Simulation summary

Formula	Case	Functional	Remark	Log10 of the rate constant of crossing the barrier in s⁻¹ (25 °C)	Log10 of the rate constant of crossing the barrier in s⁻¹ (250 °C)	Log10 of the rate constant of crossing the barrier in s⁻¹ (600 °C)
Si(111) covered by 1 ML H (one per top Si atom)	etch step (*Si)SiCl3 → *SiCl + SiCl2(g) (SiCl2 leaving), surface unit cell of 1.15 nm²	transition-state theory on HSE06-D3(BJ)//r2SCAN+rVV10	r2SCAN+rVV10 missed its lab check on barriers	-19.2	-5.3	2.1
Al(111) with a terrace Cl density of 0.9 per nm²	etch step *AlCl + *Cl → AlCl2(g) (the Al is an adatom, and takes Cl from the terrace), surface unit cell of 1.10 nm²	transition-state theory on r2SCAN+rVV10	not checked against measurements; the products lie above the transition state; the saddle may be that of another motion	11.7	12.0	12.2